DFT results

An O atom (bonded to 1 In, 1 Ga and 1 Zn; 2.66 Å from the defect) at interstitial H (charge -1; as a hydroxyl; nearest metals Zn at 2.4 Å, Ga at 2.5 Å, In at 2.6 Å, In at 2.7 Å and Zn at 3.0 Å) in a-InGaZnO₄ (cooling rate 3 K/ps) was studied in HSE06 on r²SCAN geometries (remark: such values missed their lab check; a learned potential made the glass; it may ionize in a larger cell; metals trap two of the electrons, and in HSE06 such forms are almost never as stable as charge +1; includes a lasting rearrangement of the glass), where its quadrupole coupling C_Q of ¹⁷O equals 2.46 MHz.